Cs3Hg2SnBr9 (P-3m1) | r²SCAN+rVV10 | reflectance dip wavelength 620 nm | dip reflectance 6 %
Ba<sub>8</sub>SrPt<sub>4</sub> (C2/m) | r2SCAN | mean Bader effective charge Q<sub>B</sub> of Ba 1.00 e | mean Bader effective charge Q<sub>B</sub> of Sr -0.79 e | mean Bader effective charge Q<sub>B</sub> of Pt -1.79 e
Ca2P2O7 (P21/c) | r²SCAN shifted to the HSE06 gap | direct absorption edge (α = 1 μm⁻¹) 8.24 eV | calculated absorption onset energy minus bandgap 0.80 eV | direct absorption edge (α = 10 μm⁻¹) 8.93 eV | linear absorption coefficient (direct transitions, 589 nm) 0.00 per μm | ideal solar cell efficiency for a 0.5 μm thick absorber with direct absorption only 0.0 %
Co<sub>3</sub>Pd (P6<sub>3</sub>/mmc) | r2SCAN | plasma frequency 5.88 eV | root-mean-square Fermi velocity 6.29 ×10⁵ m/s | λ × ρ<sub>0</sub> 11.7 ×10⁻¹⁶ Ω m² | lowest free-carrier plasma energy 5.74 eV | largest principal plasma frequency 6.15 eV | resistivity–mean free path product along the best axis 9.89 ×10⁻¹⁶ Ω m²